DFT results

r2SCAN+rVV10 gives LiCmPo2 (R-3m) an electron effective mass mn* (density of states) of 0.74 m_0, an effective density of states in the conduction band at 300 K of 1.6e+19 cm⁻³, an energy distance to the next-lowest conduction band with the same spin orientation of 0.37 eV, a hole effective mass of 0.58 m_0, a hole density-of-states effective mass of 1.3 m_0 and a Nv at 300 K of 3.6e+19 cm⁻³.
r2SCAN+rVV10 predicts that Cu2IBr3 (Pm) has an electron effective mass mn* (density of states) of 8.3 m_0, an effective density of states in the conduction band at 300 K of 6e+20 cm⁻³, an energy distance to the next-lowest conduction band with the same spin orientation of 0.01 eV, a hole effective mass of 1.3 m_0, a hole density-of-states effective mass of 4.0 m_0 and a Nv at 300 K of 2e+20 cm⁻³.
DFT-r2SCAN predicts that LaGaOS2 (#29) has an electron effective mass mn* (density of states) of 1.7 m_0, an effective density of states in the conduction band at 300 K of 5.5e+19 cm⁻³, an energy of the next conduction band above the lowest one of 0.35 eV, a hole effective mass of 1.4 m_0, a hole density-of-states effective mass of 1.8 m_0 and a Nv at 300 K of 6e+19 cm⁻³.
r2SCAN+rVV10 predicts that RbAu3S2 (#164) has an electron effective mass mn* (density of states) of 0.90 m_0, an effective density of states in the conduction band at 300 K of 2.1e+19 cm⁻³, an energy of the next conduction band above the lowest one of 0.93 eV, a hole effective mass of 0.50 m_0, a hole density-of-states effective mass of 0.97 m_0 and a Nv at 300 K of 2.4e+19 cm⁻³.
DFT-r2SCAN gives CsK3Cd2H8 (#164) an electron effective mass mn* (density of states) of 0.94 m_0, an effective density of states in the conduction band at 300 K of 2.3e+19 cm⁻³, an energy of the next conduction band above the lowest one of 1.52 eV, a hole effective mass of 3.6 m_0, a hole density-of-states effective mass of 9.6 m_0 and a Nv at 300 K of 7.5e+20 cm⁻³.
r2SCAN+U gives TiF3 (#15) an electron effective mass mn* (density of states) of 2.5 m_0, an effective density of states in the conduction band at 300 K of 1e+20 cm⁻³, an energy distance to the next-lowest conduction band with the same spin orientation of 0.36 eV, an energy of the opposite-spin conduction band minimum above the CBM of 0.69 eV, a hole effective mass of 15 m_0 and a hole density-of-states effective mass of 14 m_0.
r2SCAN+rVV10 gives CsCuTiSe3 (#11) an electron effective mass mn* (density of states) of 2.0 m_0, an effective density of states in the conduction band at 300 K of 6.9e+19 cm⁻³, an energy of the next conduction band above the lowest one of 0.02 eV, a hole effective mass of 0.72 m_0, a hole density-of-states effective mass of 1.5 m_0 and a Nv at 300 K of 4.5e+19 cm⁻³.
r2SCAN+U gives La2ScTiO6 (#14) an electron effective mass mn* (density of states) of 0.86 m_0, an effective density of states in the conduction band at 300 K of 2e+19 cm⁻³, an energy distance to the next-lowest conduction band with the same spin orientation of 0.15 eV, an energy of the opposite-spin conduction band minimum above the CBM of 0.28 eV, a hole effective mass of 7.9 m_0 and a hole density-of-states effective mass of 11 m_0.
DFT-r2SCAN predicts that Ca3Pa2MgP6 (#12) has an electron effective mass mn* (density of states) of 1.1 m_0, an effective density of states in the conduction band at 300 K of 3e+19 cm⁻³, an energy of the next conduction band above the lowest one of 0.21 eV, a hole effective mass of 2.8 m_0, a hole density-of-states effective mass of 6.5 m_0 and a Nv at 300 K of 4.1e+20 cm⁻³.
r2SCAN+U gives Na2SrCoO4 (#82) an electron effective mass mn* (density of states) of 12 m_0, an effective density of states in the conduction band at 300 K of 9.8e+20 cm⁻³, an energy distance to the next-lowest conduction band with the same spin orientation of 0.00 eV, a hole effective mass of 19 m_0, a hole density-of-states effective mass of 16 m_0 and a Nv at 300 K of 1.6e+21 cm⁻³.
r2SCAN+rVV10 gives Cr2SeS3 (P3m1) an electron effective mass mn* (density of states) of 7.4 m_0, an effective density of states in the conduction band at 300 K of 5.1e+20 cm⁻³, an energy distance to the next-lowest conduction band with the same spin orientation of 0.00 eV, a hole effective mass of 5.9 m_0, a hole density-of-states effective mass of 7.4 m_0 and a Nv at 300 K of 5e+20 cm⁻³.
DFT-r2SCAN gives RbBi(SCN)4 (P21212) an electron effective mass mn* (density of states) of 3.1 m_0, an effective density of states in the conduction band at 300 K of 1.4e+20 cm⁻³, an energy of the next conduction band above the lowest one of 0.00 eV, a hole effective mass of 4.6 m_0, a hole density-of-states effective mass of 9.3 m_0 and a Nv at 300 K of 7.1e+20 cm⁻³.
r2SCAN+rVV10 predicts that Cs2LiAlBr6 (#225) has an electron effective mass mn* (density of states) of 0.41 m_0, an effective density of states in the conduction band at 300 K of 6.6e+18 cm⁻³, an energy of the next conduction band above the lowest one of 2.64 eV, a hole effective mass of 1.5 m_0, a hole density-of-states effective mass of 5.7 m_0 and a Nv at 300 K of 3.4e+20 cm⁻³.
r2SCAN+U gives V(PO4)(OH) (#15) an electron effective mass mn* (density of states) of 2.4 m_0, an effective density of states in the conduction band at 300 K of 9.5e+19 cm⁻³, an energy distance to the next-lowest conduction band with the same spin orientation of 0.07 eV, an energy of the opposite-spin conduction band minimum above the CBM of 0.84 eV, a hole effective mass of 11 m_0 and a hole density-of-states effective mass of 16 m_0.
r2SCAN+rVV10 gives TlNb2PS10 (#7) an electron effective mass mn* (density of states) of 3.6 m_0, an effective density of states in the conduction band at 300 K of 1.7e+20 cm⁻³, an energy of the next conduction band above the lowest one of 0.00 eV, a hole effective mass of 2.4 m_0, a hole density-of-states effective mass of 4.9 m_0 and a Nv at 300 K of 2.7e+20 cm⁻³.
r2SCAN+rVV10 predicts that Rb4ScSbCl12 (#123) has an electron effective mass mn* (density of states) of 1.4 m_0, an effective density of states in the conduction band at 300 K of 4.1e+19 cm⁻³, an energy of the next conduction band above the lowest one of 3.06 eV, a hole effective mass of 1.7 m_0, a hole density-of-states effective mass of 2.9 m_0 and a Nv at 300 K of 1.2e+20 cm⁻³.
r2SCAN+rVV10 predicts that AgIBr2 (#12) has an electron effective mass mn* (density of states) of 0.74 m_0, an effective density of states in the conduction band at 300 K of 1.6e+19 cm⁻³, an energy of the next conduction band above the lowest one of 3.29 eV, a hole effective mass of 0.96 m_0, a hole density-of-states effective mass of 2.5 m_0 and a Nv at 300 K of 9.7e+19 cm⁻³.
r2SCAN+rVV10 predicts that C12H17Cl2NO4 (#2) has an electron effective mass mn* (density of states) of 7.7 m_0, an effective density of states in the conduction band at 300 K of 5.3e+20 cm⁻³, an energy of the next conduction band above the lowest one of 0.23 eV, a hole effective mass of 13 m_0, a hole density-of-states effective mass of 8.6 m_0 and a Nv at 300 K of 6.4e+20 cm⁻³.
r2SCAN+rVV10 predicts that Cs2AmCl4 (I4/mmm) has an electron effective mass mn* (density of states) of 0.78 m_0, an effective density of states in the conduction band at 300 K of 1.7e+19 cm⁻³, an energy distance to the next-lowest conduction band with the same spin orientation of 0.03 eV, an energy of the opposite-spin conduction band minimum above the CBM of 0.17 eV, a hole effective mass of 2.9 m_0 and a hole density-of-states effective mass of 4.0 m_0.
r2SCAN+rVV10 gives K5CuAs2 (P63/mmc) an electron effective mass mn* (density of states) of 0.27 m_0, an effective density of states in the conduction band at 300 K of 3.5e+18 cm⁻³, an energy of the next conduction band above the lowest one of 0.80 eV, a hole effective mass of 3.7 m_0, a hole density-of-states effective mass of 12 m_0 and a Nv at 300 K of 1e+21 cm⁻³.
r2SCAN+rVV10 predicts that CsNa2InBr6 (#146) has an electron effective mass mn* (density of states) of 0.75 m_0, an effective density of states in the conduction band at 300 K of 1.6e+19 cm⁻³, an energy of the next conduction band above the lowest one of 2.49 eV, a hole effective mass of 5.3 m_0, a hole density-of-states effective mass of 13 m_0 and a Nv at 300 K of 1.2e+21 cm⁻³.
r2SCAN+rVV10 gives Ba4BiAsBr2 (#10) an electron effective mass mn* (density of states) of 0.95 m_0, an effective density of states in the conduction band at 300 K of 2.3e+19 cm⁻³, an energy of the next conduction band above the lowest one of 0.00 eV, a hole effective mass of 1.0 m_0, a hole density-of-states effective mass of 2.2 m_0 and a Nv at 300 K of 8.4e+19 cm⁻³.
r2SCAN+U predicts that NiSn3(PO4)4 (Pm) has an electron effective mass mn* (density of states) of 1.1 m_0, an effective density of states in the conduction band at 300 K of 2.8e+19 cm⁻³, an energy distance to the next-lowest conduction band with the same spin orientation of 0.41 eV, a hole effective mass of 2.0 m_0, a hole density-of-states effective mass of 3.7 m_0 and a Nv at 300 K of 1.8e+20 cm⁻³.
DFT-r2SCAN predicts that Na2ZnB6O11 (#15) has an electron effective mass mn* (density of states) of 0.62 m_0, an effective density of states in the conduction band at 300 K of 1.2e+19 cm⁻³, an energy of the next conduction band above the lowest one of 0.88 eV, a hole effective mass of 9.9 m_0, a hole density-of-states effective mass of 18 m_0 and a Nv at 300 K of 1.9e+21 cm⁻³.